We ran r2SCAN on Cu2Sb-type MnAlGe [P4/nmm, No. 129] (T = 600 K) and found that its 3rd-order/2nd-order force ratio in percent for thermal displacements with classical statistics is 23, its percent of heat-carrying phonon scattering due to four-phonon processes is 9 and its coherences' conductivity κC as a percentage of total lattice thermal conductivity is 4.